DFT results

When an O atom (bonded to 3 In; 3.05 Å from the defect) at an O vacancy (charge +2; the missing O was bonded to 3 In; nearest metals In at 2.2 Å, In at 2.3 Å, In at 2.6 Å, Ga at 3.3 Å and Zn at 3.7 Å) in low-density a-InGaZnO4 (ρ = 4.75 g/cm³) is calculated with r²SCAN (remark: not checked against measurements; a learned potential made the glass; includes a lasting rearrangement of the glass; without the cell's charged background, about 0.2 eV higher per unit of positive charge; with the core hole its sign may differ), the initial-state O 1s binding-energy shift (relative to its element's mean in the defect-free film) is 0.02 eV and the initial-state O 1s binding-energy shift (relative to the same atom without the defect) is 0.29 eV.